Relaxed structures from a DFT study of the aqueous oxidation of the Si-Si bond of SiH(NH2)2-SiH3 (a cluster model of silicon-rich nitride) by peracetic acid; 3 further explicit waters, multistep oxidation

They can include metastable forms and fragments. Learned potentials proposed many of the starting structures.

The reactants' complex (2 C, 18 H, 2 N, 6 O and 2 Si atoms, singlet), relaxed in B3LYP-D4 in a continuum of water:
30
pbc="F F F"
N -1.12 -1.359 1.05
Si -1.577 0.357 1.584
N -2.355 1.235 0.359
Si 0.351 1.406 2.388
O 0.413 0.555 -0.535
O 1.834 0.388 -0.651
C 2.279 -0.805 -0.274
C 3.771 -0.915 -0.402
O 1.553 -1.704 0.135
O -2.674 -2.028 -1.241
O -0.683 -0.735 -2.56
O -0.035 3.014 -1.419
H -1.766 -1.704 0.3
H -0.16 -1.392 0.641
H -2.593 0.048 2.619
H -1.845 1.714 -0.381
H -3.325 1.056 0.106
H 1.527 0.506 2.31
H 0.16 1.77 3.82
H 0.608 2.658 1.636
H -1.155 -2.037 1.82
H 4.214 -0.018 -0.85
H 4.009 -1.799 -1.012
H 4.193 -1.074 0.603
H -1.991 -1.584 -1.81
H -2.659 -2.96 -1.505
H -0.965 -0.06 -3.196
H -0.249 -0.225 -1.807
H 0.056 3.592 -0.647
H 0.187 2.099 -1.077

The products' complex (2 C, 18 H, 2 N, 6 O and 2 Si atoms, singlet), relaxed in B3LYP-D4 in a continuum of water:
30
pbc="F F F"
N 1.94 -0.983 -2.135
Si 1.713 -0.023 -0.414
N 1.527 0.869 1.316
Si 2.02 2.723 -1.942
O 2.322 1.349 -1.1
O -1.618 -0.063 1.411
C -1.361 -0.513 2.579
C -2.548 -0.903 3.44
O -0.192 -0.652 3.024
O 0.102 -0.351 -0.507
O -1.609 -1.438 -2.331
O -3.557 -1.095 -0.268
H 2.917 -0.962 -2.447
H 1.675 -1.97 -2.058
H 2.683 -0.961 0.185
H 1.008 0.28 2.005
H 2.444 1.089 1.716
H 1.416 2.396 -3.258
H 1.086 3.593 -1.184
H 3.304 3.431 -2.148
H 1.379 -0.59 -2.899
H -3.046 -1.774 2.985
H -3.281 -0.083 3.461
H -2.242 -1.157 4.463
H 1.016 1.757 1.258
H -0.516 -0.182 0.276
H -0.931 -1.029 -1.74
H -1.733 -0.796 -3.047
H -2.942 -0.715 0.402
H -2.977 -1.247 -1.044

An intermediate (2 C, 18 H, 2 N, 6 O and 2 Si atoms, singlet), relaxed in B3LYP-D4 in a continuum of water:
30
pbc="F F F"
N -2.664 0.211 0.753
Si -0.732 -0.249 0.415
N -0.444 1.411 -0.057
Si -0.337 -0.919 2.639
O 0.893 -0.837 -0.246
O 2.03 -0.11 0.262
C 2.968 -0.911 0.81
C 4.108 -0.094 1.342
O 2.869 -2.119 0.869
O -3.605 0.611 -2.032
O -1.056 1.324 -2.815
O 0.927 -0.691 -3.029
H -3.112 0.463 -0.148
H -2.825 0.982 1.41
H -1.244 -1.26 -0.548
H 0.53 1.71 -0.073
H -1.004 2.143 0.381
H 1.054 -0.62 3.072
H -0.544 -2.386 2.798
H -1.257 -0.239 3.596
H -3.182 -0.596 1.116
H 5.054 -0.57 1.048
H 4.045 -0.105 2.442
H 4.074 0.944 0.988
H -2.724 0.85 -2.414
H -4.182 1.356 -2.252
H -0.448 0.595 -3.07
H -0.833 1.461 -1.856
H 0.669 -1.568 -3.352
H 0.971 -0.789 -2.049

A reactant or product on its own (8 H, 2 N, 1 O and 2 Si atoms, singlet), relaxed in B3LYP-D4 in a continuum of water:
13
pbc="F F F"
N -1.675 -0.221 1.232
Si -0.346 0.696 0.687
N -0.805 1.414 -0.796
O 1.052 -0.131 0.362
Si 1.708 -1.184 -0.717
H -1.735 -0.522 2.203
H -2.172 -0.861 0.615
H 0.027 1.588 1.808
H -1.698 1.897 -0.878
H -0.106 1.841 -1.4
H 2.054 -0.483 -1.978
H 0.757 -2.283 -1.021
H 2.939 -1.75 -0.117
